Calculated properties

compound  symmetry  theory  average volume per atom [Å^3/atom]
Rb2MgZn2Se4 (rubidium magnesium zinc selenide)  C2/m  PBEsol  25.7
HfMoZr4N6 (hafnium molybdenum zirconium nitride)  Pm  HISS  11.4
NbVO5 (niobium vanadium oxide)  P2_1/m  PET-OMAD-S+D3(BJ) (machine-learned potential)  11.5
Ti5Al3  Fmmm  PBEsol  16.0
Sr2CuS2O  Immm  PBEsol  19.8
LaIr2B2C  I4/mmm  r2SCAN  13.1
In2AsPS4Se4  C2  r2SCAN  27.6
Cu4InSn2Bi  Pmm2  vdW-DF-cx  19.4